Simulation summary

Within HSE06, Ir on As's site in As2Se3 (C2/m) (on the 4i site with 6 Se neighbours at a mean 2.68 Å) (remark: this charge state isn't settled) is found to have a distance from the Ir atom to its nearest neighbour, Se (charge +2) of 2.44 Å, a displacement of the Ir atom from the lattice site (charge +2) of 0.21 Å, a distance from the Ir atom to its nearest neighbour, Se (charge 0) of 2.46 Å, a displacement of the Ir atom from the lattice site (charge 0) of 0.19 Å, a distance from the Ir atom to its nearest neighbour, Se (charge -2) of 2.46 Å and a displacement of the Ir atom from the lattice site (charge -2) of 0.26 Å.
An Ir dopant on a Sb site in antimonselite (Sb2Se3) (on the 4c site with 6 Se neighbours at a mean 2.95 Å) was studied in r2SCAN+rVV10 (remark: this charge state isn't settled), where its distance from the Ir atom to its nearest neighbour, Se (charge -4) equals 2.46 Å and its displacement of the Ir atom from the lattice site (charge -4) equals 0.19 Å.